Simulation summary

Sc4ZrNi5(110) surface in No. 123, 8.8 Å thin film by DFT-r2SCAN -> DOS near EF (about ±0.2 eV) 0.690 states/eV per atom
perovskite NaOsO3(100) surface, 10.7 Å thin film by DFT-PBEsol -> DOS near EF (about ±0.4 eV) 0.431 states/eV per atom
Sc2S in P63mc by DFT-PBEsol -> DOS near EF (about ±0.4 eV) 0.937 states/eV per atom
Cd3S2Te in No. 186, neutral Cd antisite on the Te site, periodic cell with 48 atoms by DFT (LDA) (remark: doubtful) -> total magnetic moment per cell 0.000 Bohr magnetons